{"compound": "Li7Ag32InF40", "space_group": "P-4", "method": "r²SCAN", "density [g/cm³]": 7.04, "energy above competing phases [meV/atom]": 32, "cohesive energy [eV/atom]": 3.30, "states at Fermi level [per eV per atom]": 0.06}
{"compound": "RbK3Cu12Se8", "space_group": "Pm", "method": "DD-r2SCANH with spin-orbit coupling", "theoretical band gap [eV]": 1.10}
{"compound": "Ac5Ge3", "space_group": "P63/mcm", "method": "r2SCAN+rVV10", "remark": "the magnetic order is undecided", "largest atomic moment [μB]": 0.07, "magnetisation [T]": 0.03, "size of the spin polarisation at Fermi level [%]": 37, "lead of parallel spins over the best other order [meV per magnetic atom]": 2}
{"compound": "KCa2Y2ZrSb2Te2Br", "space_group": "P4/nmm", "method": "LDA", "volume [Å³ per atom]": 28.1}
{"compound": "Cu2GaAlTe4", "space_group": "I-4", "system": "H(i) defect", "method": "the study of a defect (r2SCAN, against HSE06's band edges)", "defect's formation energy in mid-gap, under the growth that favours it [eV]": 1.84}
{"compound": "Pb3Se2S", "space_group": "Pnma", "method": "r2SCAN+rVV10", "density [g/cm³]": 8.02, "energy above competing phases [meV/atom]": 4, "cohesive energy [eV/atom]": 3.63}
{"compound": "LaAl4", "space_group": "Imma", "measured": "LaAl4 (rhombic): density 4.167 g/cm³ (X-ray density)", "method": "r²SCAN", "density [g/cm³]": 3.93, "energy above competing phases [meV/atom]": 43, "cohesive energy [eV/atom]": 4.00, "states at Fermi level [per eV per atom]": 0.30}
{"compound": "SrLaSc3RuSn2", "space_group": "P4/mmm", "method": "r²SCAN", "largest atomic moment [μB]": 0.34, "magnetisation [T]": 0.04, "size of the spin polarisation at Fermi level [%]": 16, "lead of parallel spins over the best other order [meV per magnetic atom]": 6.2}
{"compound": "PdGa5Al3O14", "space_group": "R3", "method": "r²SCAN", "electronic permittivity by r2SCAN": 4.92}
{"compound": "Mn3Co4Al", "space_group": "I4/mmm", "system": "neutral Va(Co) defect, at the Co-rich extreme", "method": "r²SCAN", "defect formation energy [eV]": 2.16}
{"compound": "BiZr31O64", "space_group": "Cm", "method": "r²SCAN", "density [g/cm³]": 6.17, "energy above competing phases [meV/atom]": 33, "cohesive energy [eV/atom]": 7.38}
{"compound": "Fe3Co2Si3", "space_group": "P63/mcm", "method": "r²SCAN", "energy of formation [eV per atom]": -0.30}
{"compound": "WRe3ON7H4", "space_group": "Pm", "system": "treated as non-magnetic", "method": "r2SCAN+rVV10", "volume [Å³ per atom]": 9.0}
{"compound": "LaY3Hf2Ta2N10", "space_group": "Pm", "method": "GGA-PBEsol", "shear modulus [GPa]": 111, "Young's modulus [GPa]": 278}
{"compound": "(0001) Rh5Cu3Ga11 surface", "space_group": "R3m", "method": "r²SCAN", "surface energy [J/m²]": 1.16}
{"compound": "tungstia", "space_group": "R3c", "measured": "WO3 (P21/c): bulk modulus 27 GPa", "method": "r²SCAN", "bulk modulus [GPa]": 41}
{"compound": "tricalcium dinitride", "space_group": "C2/m", "method": "r2SCAN, for its lowest face", "surface energy [J/m²]": 0.41, "ionisation energy of the face [eV]": 1.95}
{"compound": "Mn2AlO6", "space_group": "Pbcn", "method": "r²SCAN", "energy of formation [eV per atom]": -2.17}
{"compound": "Pr2TeSe2", "space_group": "I-42d", "method": "r2SCAN+rVV10", "bulk modulus [GPa]": 60}
{"compound": "SnAs2", "space_group": "Pnnm", "method": "r²SCAN", "theoretical band gap [eV]": 0.00}
{"compound": "(0001) La3BiO6 surface", "space_group": "R-3", "method": "r2SCAN+rVV10", "semilocal ionisation energy [eV]": 3.72, "semilocal electron affinity [eV]": 0.66}
{"compound": "Ba3(BO3)P", "space_group": "P63/mmc", "system": "(11-24) surface", "method": "r²SCAN", "ionization potential [eV]": 1.87}
{"compound": "Ti3Cr2Si3", "space_group": "P6_3/mcm", "method": "r²SCAN", "density [g/cm³]": 5.04, "energy above competing phases [meV/atom]": -13, "cohesive energy [eV/atom]": 5.00, "states at Fermi level [per eV per atom]": 0.58}
{"compound": "sinhalite (MgAlBO4)", "measured": "density 3.46 g/cm³ (sinhalite, single crystal)", "method": "r²SCAN", "density [g/cm³]": 3.46, "energy above competing phases [meV/atom]": -12, "cohesive energy [eV/atom]": 6.29}